Computed values

PBEsol ΔSCF on r²SCAN geometries run on TaN(001)/m-HfO2(001)/TaN(001) stack, Ta atom (bonded to 5 N at 2.06 to 2.55 Å and 1 Hf at 3.30 Å; in the electrode's outer plane) in a stack (remark: atoms' shifts narrowly missed their lab check; one small model of the interface; the stack has a lower, rebuilt form) finished: shift in Ta 4f core-electron binding energy (CEBE) on going from TaF5 gas (vacuum-level zero) to the solid (Fermi-level zero) = -11.41 eV, EB(Ta 4f) − mean EB(Ta 4f, electrode interior) = 0.09 eV, initial-state (IS) term of the Ta 4f core-level shift (CLS) with the mean line inside the electrode set to zero = 0.06 eV, final-state contribution to the Ta 4f core-level shift relative to the mean line inside the electrode = 0.03 eV